First-principles data

Within r2SCAN, Ni interstitial at the perfect screw (0°) dislocation in gallium(III) arsenide (GaAs) (No. 216) (Burgers vector 1/2⟨110⟩, line along ⟨110⟩, core structure: glide set, reconstructed with a double period, one defect per 16.0 Å of line) is found to have a distance from Ni to its nearest atom (at the core, charge 0) of 2.24 Å, a Löwdin charge of Ni (at the core, charge 0) of 0.56 e, a distance of its best site from the core's centre (charge 0) of 0.9 Å and an excess Voronoi volume of its best site in the clean core (charge 0) of 5.4 %.
Within r2SCAN, substitutional Ni on the In site at the In-core 30° Shockley partial in indium(III) phosphide (InP) (No. 216) (Burgers vector 1/6⟨112⟩, line along ⟨110⟩, glide plane (111), core structure: glide set, with its core atoms paired along the line, one defect per 16.7 Å of line) is found to have a distance from Ni to its nearest atom (in the bulk, charge -1) of 2.32 Å, a Löwdin charge of Ni (in the bulk, charge -1) of 0.86 e and a Hirshfeld moment of Ni (in the bulk, charge -1) of 1.29 μB.
Ni interstitial in a-HfAl2O5 (net charge +3, mean of per-cell minimum-energy sites) was studied in r2SCAN (remark: this method missed its lab check; a learned potential made the glass), where its distance from Ni to its nearest atom equals 1.83 Å.
Within r2SCAN, an extra Ni atom in amorphous Nb2O5 (charge +1, mean over cells' lowest sites) (remark: this method missed its lab check; a learned potential made the glass; charge or spin leaves the guest in some cells) is found to have a distance from Ni to its nearest atom of 1.94 Å.